Computed values

rhombohedral Ba2BiTaO6, Ni on the Ta site (NiTa), site fraction 1/4 | DFT (PBEsol) | ΔE_sub: 8.56 eV
kesterite Cu2ZnGeS4 in I-4, Ta substituting for Ge, 1 in 4 | DFT-LDA (remark: doubtful: it includes the strain energy of another functional's geometry) | ΔE_sub: -0.35 eV
magnesium tin oxide (MgSn7O8) in I4mm, Al on the Sn site (AlSn) (site 4 of 7), site fraction 1/14 | r2SCAN+D3(BJ) (remark: doubtful) | ΔE_sub: -1.28 eV
SnF3 in Fm-3m, Al substituting for Sn (site 2 of 2), 1 in 8 | HSE06 hybrid DFT (remark: doubtful: it includes the strain energy of another functional's geometry) | ΔE_sub: -2.28 eV
M-GdTaO4, Ir on the Ta site (IrTa), site fraction 1/4 | r2SCAN-L (remark: doubtful: it includes the strain energy of another functional's geometry) | ΔE_sub: 9.41 eV
In in I4/mmm, Ga substituting for In, 1 in 32 | r2SCAN+SOC (remark: doubtful: it includes the strain energy of another functional's geometry) | ΔE_sub: 0.26 eV
CaF2-type PtAl2, Sn on the Pt site (SnPt), site fraction 1/16 | PET-OMat-S (machine-learned potential) | ΔE_sub: 2.90 eV
cubic elpasolite Cs2KInCl6, Pb on the In site (PbIn), site fraction 1/4 | DFT (PBEsol) | ΔE_sub: 1.81 eV
Y8CSe3S4 in R-3m, Lu on the Y site (LuY) (next to 3 S and 3 Se), site fraction 1/16 | SevenNet-l3i5 (machine-learned potential) | ΔE_sub: 0.23 eV
Cu6ZnGa intermetallic in P-6m2, Li on the Ga site (LiGa), site fraction 1/6 | HSE06 hybrid DFT | ΔE_sub: 0.39 eV
orthorhombic GeSe, Si on the Ge site (SiGe), site fraction 1/16 | SCAN+rVV10 (remark: doubtful: it includes the strain energy of another functional's geometry) | ΔE_sub: 0.49 eV
MoAl5 intermetallic in C2/c, Sn on the Mo site (SnMo), site fraction 1/6 | r2SCAN meta-GGA | ΔE_sub: 4.39 eV
Co2AgAl intermetallic in P-6m2, Pb on the Ag site (PbAg), site fraction 1/9 | r2SCAN meta-GGA (remark: doubtful: it includes the strain energy of another functional's geometry) | ΔE_sub: 0.49 eV
Bi2Sb4Te9 in P3m1, Sn on the Sb site (SnSb) (site 2 of 4), site fraction 1/12 | HSE06+D3(BJ) (remark: doubtful: it includes the strain energy of another functional's geometry) | ΔE_sub: -0.17 eV
gallium aluminum phosphide (Ga3AlP4) in I212121, Pb on the Al site (PbAl), site fraction 1/4 | HSE06 hybrid DFT (remark: doubtful: it includes the strain energy of another functional's geometry) | ΔE_sub: 3.06 eV
KAs4O6Br in P6/mmm, Sn on the As site (SnAs), site fraction 1/12 | optB86b-vdW (remark: doubtful: it includes the strain energy of another functional's geometry) | ΔE_sub: 0.46 eV
Cd3Hg3S4Te2 in P3m1, I on the Te site (ITe) (site 1 of 2), site fraction 1/6 | DFT (PBEsol) (remark: doubtful) | ΔE_sub: -0.20 eV
Sc3In3Ga2N8 in P2/m, Si substituting for Ga (site 2 of 2), 1 in 4 | r2SCAN+D3(BJ)-ATM (remark: doubtful) | ΔE_sub: 0.50 eV
NbN in P-62m, Ti substituting for Nb (3-fold site), 1 in 18 | r2SCAN meta-GGA | ΔE_sub: -0.92 eV
NbW3 intermetallic in P42/mmc, Sn on the Nb site (SnNb), site fraction 1/8 | MACE-MPA-0 (machine-learned potential) | ΔE_sub: 1.30 eV
barium calcium telluride (BaCaTe4) in P4/nbm, Sc on the Ca site (ScCa), site fraction 1/8 | DFT-LDA (remark: doubtful: it includes the strain energy of another functional's geometry) | ΔE_sub: 0.77 eV
manganese cobalt germanide (MnCo2Ge) in Fm-3m, In on the Ge site (InGe), site fraction 1/8 | r2SCAN+rVV10 | ΔE_sub: 1.38 eV
V3Mo8 intermetallic in C2/m, Cr on the vanadium site (Cr_V) (site 2 of 2), site fraction 1/9 | SevenNet-0 (machine-learned potential) | ΔE_sub: 0.42 eV
TiMo4 intermetallic in R-3m, Ta on the Ti site (TaTi), site fraction 1/7 | DFT (PBEsol) | ΔE_sub: 0.17 eV
strontium platinum zinc germanide (Sr2Pt3ZnGe4) in C222, Si on the Ge site (SiGe) (site 3 of 3), site fraction 1/12 | HSE06 hybrid DFT (remark: doubtful: it includes the strain energy of another functional's geometry) | ΔE_sub: -0.15 eV
Nb2W2Ge3Si5 in Pmm2, Sb on the Ge site (SbGe) (site 2 of 3), site fraction 1/6 | DFT (PBEsol) | ΔE_sub: 0.97 eV
chalcopyrite CdGeP2, Fe on the Cd site (FeCd), site fraction 1/8 | DFT (PBEsol) | ΔE_sub: 0.94 eV
C11b Ti2Pd, Cd on the Ti site (CdTi), site fraction 1/18 | MACE-MPA-0 (machine-learned potential) | ΔE_sub: 0.86 eV
melilite-type Sr2MnGe2O7, N on the O site (NO) (site 2 of 3), site fraction 1/28 | r2SCAN meta-GGA | ΔE_sub: 4.67 eV
β-MoGe2, Hf on the Mo site (HfMo), site fraction 1/16 | SOGGA (remark: doubtful: it includes the strain energy of another functional's geometry) | ΔE_sub: -0.10 eV
Ta3Mo5C4N4 in Cm, B on the C site (BC) (site 3 of 3), site fraction 1/8 | HSE06 hybrid DFT | ΔE_sub: 0.50 eV
TiPd2 in I4/mmm, Pb substituting for Pd, 1 in 18 | PET-OMat-S (machine-learned potential) | ΔE_sub: 0.76 eV